HgCdPdRb₂Cl₈ (Cm)
functional: optB86b-vdW
remark: doubtful: it includes the strain energy of another functional's geometry
excess enthalpy over a mechanical mixture of C2/m Rb₂PdHg₂Cl₈ and C2/m Rb₂PdCd₂Cl₈: 3.817 meV/atom